DFT results

Q: What does r2SCAN on HSE06 geometries give for N(O) in monoclinic zirconium(IV) oxide (charge 0, spin 1/2, on the O site with 3 Zr at a mean 2.09 Å, about C1 symmetry, nucleus: Zr with 6 O at 2.07 to 2.28 Å and 1 N at 2.12 Å, 2.12 Å from the atom with the most spin) (remark: this charge is never the stable one)?
A: The ⁹¹Zr nuclear quadrupole coupling constant (NQCC) is -21.9 MHz and the atomic spin population (Voronoi partitioning) is 0.002 electrons.